Calculated properties

[r2SCAN+rVV10//rev-vdW-DF2] SiClCH₃* → CH₃* + SiCl* on hex. MoSi₂(10-11) (Si-term.) (remark: the same calculation in rev-vdW-DF2 missed its lab check): Ea from the adsorbed reactant = 1.16 eV
[r2SCAN] wurtzite ZnO doped with 25% Cd on the cation sites, zero pressure, one Zn₃₆Cd₁₂O₄₈ SQS (remark: not checked against measurements): a-axis lattice parameter = 3.330 angstrom, c lattice parameter = 5.321 angstrom
[rev-vdW-DF2//r2SCAN+rVV10] amorphous Si3N4 with 4.3 NH2 and 4.3 NH per nm², (benzene)(1,3-cyclohexadiene)ruthenium adsorbed on a full inhibitor layer of acetic acid (bound by AcOH + NH2* → C2H3O2* + NH3; 4.3 per nm²), 1.16 nm² cell (remark: not checked against measurements; one patch of a glass that a learned potential made; the slab has a lower form): molecular adsorption energy (negative if bound) = -0.71 eV
[r2SCAN-D4//ωB97X-D3(BJ) (ωB97X-V for some structures)] reactant complex of the gas-phase ligand exchange Mo(N(CH3)2)4 + Al(CH3)2Cl → Mo(N(CH3)2)3Cl + Al(N(CH3)2)(CH3)2, singlet state (remark: not checked against measurements): relative enthalpy at 298 K (vs. separated reactants) = -125.7 kJ mol⁻¹
[r2SCAN] interstitial H in amorphous In-Ga-Zn oxide (In:Ga:Zn = 1:1:2), charge -1, as a hydroxyl whose O is bonded to Zn at 1.97 Å, Zn at 2.05 Å, In at 2.31 Å, with the next O 2.01 Å from H (remark: a learned potential made the glass; this method's wavenumbers just missed their lab check): O-H stretching frequency in the harmonic approximation = 3354 1/cm, oxygen–hydrogen bond length = 0.986 angstrom, Bader charge of H = 0.59 e
[rev-vdW-DF2//r2SCAN+rVV10] NF3 adsorbed on hydroxylated monoclinic ZrO2(-111), with 4.5 bridging OH per nm², coverage 0.75 per nm², intact (remark: not checked against measurements; at best metastable, as a reacted form is lower in r2SCAN+rVV10): adsorption energy, negative when adsorption is favourable = -0.33 eV
[HISS] V_O + 2 F near the a-HfO₂/a-InGaZn₄O₇ interface, at a depth of 6.7 Å in amorphous InGaZn₄O₇ from interface 1 (remark: one site in one model; a lower structure may be missing; a nearby site is lower; a lower state of another sort isn't counted; not checked against measurements): passivation reaction energy at the midgap Fermi level of amorphous InGaZn₄O₇, chemical potential set by F₂ molecules (negative if exothermic) = -4.37 eV, passivation reaction energy (negative if exothermic) from 2 HF, releasing H₂, Fermi level at mid-gap of amorphous InGaZn₄O₇ = 1.71 eV
[HSE06 (partly with r2SCAN force constants) + T-matrix and Boltzmann transport] cubic In₂O₃, Ge(In), S₆ site of the In sublattice, net charge +1, 1x10^20 defects per cm^3, ignoring scattering by free electrons and holes (remark: the same calculation in r2SCAN missed its lab check on dopants that give free carriers; the defect's scattering is probably a little low): mean phonon-defect scattering rate τ⁻¹ at a frequency of 0.5 THz = 0.0065 ns⁻¹, mean phonon-defect scattering rate τ⁻¹ at a frequency of 1 THz = 0.10 ns⁻¹, mean phonon-defect scattering rate τ⁻¹ at a frequency of 1.5 THz = 0.55 ns⁻¹, mean phonon-defect scattering rate τ⁻¹ at a frequency of 2 THz = 1.9 ns⁻¹, mean phonon-defect scattering rate τ⁻¹ at a frequency of 3 THz = 18 ns⁻¹, mean phonon-defect scattering rate τ⁻¹ at a frequency of 4 THz = 40 ns⁻¹